First-principles data

HSE06, as a correction to r2SCAN+rVV10 predicts that the (100) surface of BiSbS3 (No. 62) has an ionisation energy (IE) of the most stable crystal face calculated with HSE06 of 5.81 eV and an electron affinity (EA) from the HSE06 hybrid functional of 4.20 eV.
HSE06, as a correction to r2SCAN+rVV10 predicts that the (110) surface of AgCuInGaTe4 (I-4) has an ionisation energy (IE) of the most stable crystal face calculated with HSE06 of 5.25 eV and an electron affinity (EA) from the HSE06 hybrid functional of 3.99 eV.